Calculated properties

At the r2SCAN (VASP) level, substitutional Pd on the Ag site at the (111) intrinsic stacking fault in Ag (space group Fm-3m, No. 225) shows a relaxation volume far from the fault of -2.8 Å3.

At the LAK ΔSCF on r2SCAN geometries level, an O atom (neighbours Ga at 1.82 Å (which has 4 O), In at 2.14 Å (5 O), In at 2.20 Å (6 O)) in a-InGaZnO4 cooled at a rate of 270 × 10¹² K/s (no defects, quench #4) (remark: not checked against measurements; a learned potential made the glass) shows an O 1s XPS binding energy shift vs. the mean over O atoms in the defect-free film of -0.43 eV.

According to ωB97M-V//ωB97X-D3(BJ), the gas-phase dissociation GaCl2(OtBu)⁺ → GaCl(OtBu) + Cl⁺ (remark: not checked against measurements) has a dissociation energy (T = 0 K) of 7.70 eV.

According to r2SCAN+rVV10//rev-vdW-DF2, TiBr2/Al3Ti(110) (Al-terminated) (remark: the same calculation in rev-vdW-DF2 missed its lab check) has an E_form (ref. Ti(s), HBr(g), H2(g)) of -4.12 eV.

At the RPBE//rev-vdW-DF2 level, RhH(PF3)(ads) → Rh(PF3)(ads) + H(ads) on RhAl(110) with mixed Al/Rh termination shows an activation energy from the adsorbed reactant of 0.25 eV.

According to r2SCAN+rVV10//rev-vdW-DF2, the surface reaction CH3CH_ads → CH3C_ads + H_ads on single-crystal W(110) (remark: the same calculation in rev-vdW-DF2 missed its lab check) has an activation energy from the adsorbed reactant of 0.09 eV.

According to r2SCAN+rVV10//rev-vdW-DF2, CH3C-covered Ru(10-11) (lateral cell area: 0.93 nm²) has an E_f per adsorbate at 8.6 nm⁻² (average, referenced to CH4(g) and H2(g)) of 0.95 eV, an E_f per adsorbate at 9.7 nm⁻² (average, referenced to CH4(g) and H2(g)) of 1.15 eV and an E_f per adsorbate at 10.8 nm⁻² (average, referenced to CH4(g) and H2(g)) of 1.33 eV.

According to r2SCAN ΔSCF on r2SCAN+rVV10 geometries, a Cl atom (in Cl2Hf; bonded to Hf, and to Zn of the surface; one of 2 alike) of the adsorbed product of the step HfCl3* → HfCl2* + Cl* (earlier: HfCl4 dissociates at its bond to Cl) on clean wurtzite ZnO(10-10) (adsorbate coverage of 0.75 per nm²) (remark: its lab check passed, but had no case like this; the product may have lower forms) has a Cl 2p3/2 core ionization energy (relative to the vacuum level of the surface with no adsorbate, calibrated using one experimental peak) of 204.09 eV.